Computed values

Q: What does r²SCAN+rVV10 give for the reaction Mo(NtBu)2(NMe2)2 → C12H29MoN4* + H* (by C-H scission; Mo(NtBu)2(NMe2)2 = bis(tert-butylimido)bis(dimethylamido)molybdenum) on bare W(110) (1.48 nm² cell)?
A: The d_TS(C–H) of the bond cleaved in the reaction is 1.54 angstrom, the lower limit on the imaginary-mode wavenumber at the TS is 929 cm-1 and the ZPE contribution to the energy of the transition state measured from the separated reactants is -0.16 eV.

Q: What does r²SCAN+rVV10 give for the reaction Ru(dmbd)(CO)3 → C9H9O3Ru* + H* (by C-H scission, on the surface's metal atoms; Ru(dmbd)(CO)3 = tricarbonyl(2,3-dimethylbutadiene)ruthenium) on (2×1)-O/Mo(110) with 1/2 ML of O at 3-fold sites (1.12 nm² cell)?
A: The d_TS(C–H) of the bond cleaved in the reaction is 1.61 angstrom and the lower limit on the imaginary-mode wavenumber at the TS is 969 cm-1.

Task: estimate the r²SCAN+rVV10 result for the reaction Zr(NMe2)4 → C8H23N4Zr* + H* (by C-H scission; Zr(NMe2)4 = tetrakis(dimethylamido)zirconium) on bare Ru(0001) (1.01 nm² cell) (remark: crowded by its periodic images).
Answer: d_TS(C–H) of the bond cleaved in the reaction 1.52 angstrom, lower limit on the imaginary-mode wavenumber at the TS 968 cm-1 and ZPE contribution to the energy of the transition state measured from the separated reactants -0.12 eV